{"compound": "A-La₂O₃", "system": "Zr(La)-Oᵢ pair, charge 0, spin 1/2, about Cs symmetry, nucleus: Zr with 5 O at 2.01 to 2.13 Å, part of the defect, 3.33 Å from the atom with the most spin", "method": "r2SCAN on HSE06 geometries", "remark": "this charge is never the stable one", "⁹¹Zr quadrupole coupling constant CQ [MHz]": 55.8, "∫(ρ↑ − ρ↓) dV over the atom's Voronoi cell [electrons]": 0.000}
{"compound": "B_Ru substitutional defect in amorphous Ru₅₀Zr₅₀", "system": "mean over sites", "method": "PBEsol on r2SCAN geometries", "remark": "not checked against measurements; a learned potential made the glass; only 1 site gave a value; sites were chosen for an easy hop of the host's atom", "binding energy of the solute–V_Ru pair at neighbouring sites (positive = bound) [eV]": -0.38}